DFT results

IrAg2Zn5 in C2/m by vdW-DF-cx => density of states within about 0.4 eV of the Fermi energy 0.285 states/eV per atom
YAuGa6 in P4/mmm, neutral C interstitial, 32-atom cell by AM05 => density of states within about 0.4 eV of the Fermi energy 0.330 states/eV per atom
VNi in P4/nmm, Au substituting for Ni, 1 in 16 by AM05 => density of states within about 0.4 eV of the Fermi energy 0.992 states/eV per atom
Ga2AlN2P in P3m1, neutral Ga vacancy (next to 1 N), 24-atom cell by TM => density of states within about 0.4 eV of the Fermi energy 0.132 states/eV per atom
Sc$_{2}$AsTe(11-20) surface in P6$_{3}$/mmc, 5.9 Å film by HSE => density of states within about 0.4 eV of the Fermi energy 0.423 states/eV per atom
Sc$_{7}$Te in Cmcm by SG4 => density of states within about 0.4 eV of the Fermi energy 1.343 states/eV per atom
Nb$_{5}$Ge$_{2}$Sb in Fmmm, Sb-site As, 1 in 4 by r²SCAN => density of states within about 0.4 eV of the Fermi energy 0.528 states/eV per atom
CoSeBr in Pmmn, neutral vacancy on the Se sublattice, 24-atom cell by r2SCAN+rVV10 => density of states within about 0.4 eV of the Fermi energy 0.328 states/eV per atom, spin polarization near the Fermi level -1.11 %, total spin moment per cell 6.025 μ_B, largest atomic spin magnetic moment 2.149 μ_B
PdRh$_{2}$Se$_{4}$ in Fd-3m, Rh-site Ru, 12.5% Ru by MS-PBEl => density of states within about 0.4 eV of the Fermi energy 0.533 states/eV per atom
MnCo$_{3}$PtNi$_{3}$ in Pmm2, Pt-site Ga, 1 in 4 by r²SCAN => density of states within about 0.4 eV of the Fermi energy 0.792 states/eV per atom, spin polarization near the Fermi level -58.54 %, total spin moment per cell 45.36 μ_B, largest atomic spin magnetic moment 3.570 μ_B
ScNi$_{5}$Al$_{4}$ in P4/mmm, Ni-site Mn (14-fold site), 1 in 20 by HSE => density of states within about 0.4 eV of the Fermi energy 0.324 states/eV per atom
PtAg$_{5}$ in P4/mmm by HSE => density of states within about 0.4 eV of the Fermi energy 0.283 states/eV per atom
Mg$_{9}$In$_{2}$Al in P4/mmm, Mg-site Cd (site 1 of 4), 1 in 36 by SOGGA => density of states within about 0.4 eV of the Fermi energy 0.394 states/eV per atom
MnPd$_{5}$ in Amm2, neutral vacancy on the Pd sublattice (site 3 of 3), 36-atom cell by GGA-PBEsol => density of states within about 0.4 eV of the Fermi energy 1.231 states/eV per atom, total spin moment per cell 0.000 μ_B, largest atomic spin magnetic moment 3.939 μ_B
Sr$_{2}$Au$_{4}$Ge$_{3}$As in P-4m2, neutral vacancy on the Au sublattice (site 1 of 3), 30-atom cell by r2SCAN+SOC => density of states within about 0.4 eV of the Fermi energy 0.375 states/eV per atom
Sc12GaAl3 in P4/mmm, neutral Sc vacancy (site 3 of 5), 32-atom cell by r²SCAN => density of states within about 0.4 eV of the Fermi energy 1.238 states/eV per atom
Ca$_{3}$LaAu$_{4}$ in Im-3m, neutral native Ca interstitial, 32-atom cell by r²SCAN => density of states within about 0.4 eV of the Fermi energy 0.628 states/eV per atom
A15 Cr$_{3}$Pt in Pm-3n by HSE => density of states within about 0.4 eV of the Fermi energy 1.069 states/eV per atom
Sc$_{5}$Si$_{3}$ in P6$_{3}$/mcm, Sc-site In (8-fold site), 1 in 30 by GGA-PBEsol => density of states within about 0.4 eV of the Fermi energy 0.694 states/eV per atom
YMnCo4 in F-43m by r²SCAN => density of states within about 0.4 eV of the Fermi energy 0.843 states/eV per atom, spin polarization near the Fermi level -62.63 %, largest atomic spin magnetic moment 3.976 μ_B
Y$_{2}$Pd$_{2}$Ga$_{3}$ in C2/m, neutral antisite Pd on the Y sublattice, 28-atom cell by MS-B86bl => density of states within about 0.4 eV of the Fermi energy 0.504 states/eV per atom
L12 FePd$_{3}$ in Pm-3m, Fe-site Au, 1 in 8 by r²SCAN => density of states within about 0.4 eV of the Fermi energy 0.734 states/eV per atom, spin polarization near the Fermi level -40.31 %, total spin moment per cell 30.83 μ_B, largest atomic spin magnetic moment 3.503 μ_B
LaIr2Zn2B in P4/mmm, neutral Zn-on-B antisite, 24-atom cell by vdW-DF-cx => density of states within about 0.4 eV of the Fermi energy 0.333 states/eV per atom
Ag$_{7}$Al in P4/mmm, neutral vacancy on the Ag sublattice (site 3 of 4), 32-atom cell by r2SCAN-L (remark: doubtful) => density of states within about 0.4 eV of the Fermi energy 0.308 states/eV per atom